First-principles data

Task: estimate the LAK with a full core hole on r2SCAN geometries result for an O atom (neighbours In at 2.08 Å (which has 5 O), Zn at 2.11 Å (4 O), In at 2.20 Å (5 O), In at 2.36 Å (6 O); 2.85 Å from the defect) at an O vacancy (charge 0; the missing O was bonded to 2 In and 1 Zn; nearest metals Zn at 1.7 Å, In at 2.1 Å, In at 2.5 Å, Zn at 2.7 Å and In at 3.0 Å) in non-crystalline In-Zn oxide of metal composition In:Zn = 5:1 (1 eV smearing, energy calibration from the experimental ZnO peak position) (remark: not checked against measurements; a learned potential made the glass; it may ionize in a larger cell).
Answer: O K-edge absorption cross section at the 1st of 3 peaks 1.21 Mb, oxygen K-edge photoabsorption cross section at peak 2 of 3 0.57 Mb and maximum cross-section of the 3rd of 3 peaks in the O K-edge absorption spectrum 0.38 Mb